Within HSE06 on r²SCAN geometries, a Zn atom (bonded to 5 O; 3.26 Å from the defect) at interstitial H (charge -1; as a hydroxyl; nearest metals In at 2.5 Å, In at 2.5 Å, In at 2.7 Å, Zn at 2.8 Å and Zn at 2.8 Å) in amorphous phase of InGaZnO$_4$ (3 K/ps quench) (remark: such values missed their lab check; a learned potential made the glass; it may ionize in a larger cell; metals trap two of the electrons, and in HSE06 such forms are almost never as stable as charge +1; includes a lasting rearrangement of the glass) is found to have a quadrupole coupling C_Q of ⁶⁷Zn of -11.4 MHz.